Calculated properties

PBE0-D3(BJ)//ωB97X-D3(BJ) gives the gas-phase dissociative electron attachment e⁻ + CoCl2(SMe2) → CoCl(SMe2)⁻ (as loosely held pieces) + Cl (remark: not checked against measurements; a ground state's spin is unsure) a thermochemical threshold energy at 0 K of 3.05 eV. r2SCAN predicts that an O atom (of a hydroxyl; neighbours Zn at 2.00 Å (which has 4 O), Ga at 2.01 Å (6 O), In at 2.31 Å (6 O); H at 0.975 Å; 0.98 Å from the defect) at interstitial H (charge -1; as a hydroxyl; nearest metals Ga at 2.4 Å, In at 2.4 Å, Zn at 2.5 Å, Zn at 2.7 Å and In at 3.1 Å) in amorphous In-Ga-Zn-O (In:Ga:Zn = 2:2:1) (remark: such values missed their lab check; a learned potential made the glass; metals trap two of the electrons, and in HSE06 such forms are almost never as stable as charge +1; includes a lasting rearrangement of the glass) has a quadrupole coupling C_Q of ¹⁷O of -5.36 MHz and a field-gradient asymmetry η of 0.33.